Calculations on the neutral bismuth self-interstitial in cubic AuBiAs (gold bismuth arsenide) [P213] (24-atom cell, from the pure elements) with GGA-PBEsol yield a defect formation enthalpy ΔHf of 2.40 eV.
Calculations on a neutral zinc-on-cadmium antisite in rhombohedral CdZn3O4 (cadmium zinc oxide) [R-3m] (32-atom cell, from the pure elements) with BLYP (remark: doubtful: it includes the strain energy of another functional's geometry) yield a defect formation enthalpy ΔHf of -1.06 eV.
With r²SCAN, we obtain for a neutral oxygen vacancy defect in tetragonal BaLaO (barium lanthanum oxide) [P4/nmm] (24-atom cell, from the pure elements) a defect formation enthalpy ΔHf of 6.62 eV.
With optB88-vdW, we obtain for a neutral Rh vacancy in Y5Rh2Au [Fmmm] (32-atom cell, from the pure elements) (remark: doubtful: it includes the strain energy of another functional's geometry) a defect formation enthalpy ΔHf of 2.68 eV.